Calculated properties

| compound | symmetry | system | method | remark | result | measured |
|---|---|---|---|---|---|---|
| CoNi | No. 187 | - | BEEF-vdW | - | V/N 11 Å³/atom | - |
| CoRh(110) surface | No. 99 | 3.7 Å thick | PBEsol | - | specific surface energy 2.8 J/m2 | - |
| As2BaGe2 | No. 105 | P-on-As substitution (P_{As}), P doping level: 12.5% | HSE06 | - | calculated width of the largest electronic gap close to EF 0.753 eV; calculated occupied-unoccupied gap 0.753 eV | - |
| ordered CdS0.75Se0.25 | No. 115 | neutral Cd-site vacancy (V_{Cd}) (next to 2 S and 2 Se), 32-atom supercell | optB86b-vdW | doubtful: the moment doesn't fit the electron count, so bands are partly filled on this k-mesh | net μ_spin per cell 0.650 μ_B; maximum site-projected spin moment 0.136 μ_B | - |
| diyttrium triselenide | No. 70 | - | HSE06 | - | lattice parameter along the a axis 8.240 Å; lattice parameter b 11.52 Å; cell length c 24.48 Å; ρ 4.740 g/cm^3; average nearest-neighbor distance 2.846 Å; min. internuclear distance 2.840 Å | density = 5.13 g/cm³ |
| Pd2Sc2Sn | No. 127 | - | MS0 | - | formation enthalpy -1.0 eV per atom | - |
| BeMgP4Sn2 | No. 82 | Zn-on-Mg substitution (Zn_{Mg}), sublattice concentration 1/4 | PET-MAD-S 1.6 (machine-learned potential) | - | ΔE_sub 0.4 eV | - |
| TaPt8 | I4/mmm | (001) surface, 7.8 Å film | EAM (force field) | - | specific surface energy 2.1 J/m2 | - |